First-principles data

1. hexagonal uranium disilicide: GGA-PBEsol energy of formation -0.31 eV/atom; vs expt.: USi2 (phase not stated): formation enthalpy -129.8 kJ/mol, or -0.4484 eV/atom (298 K)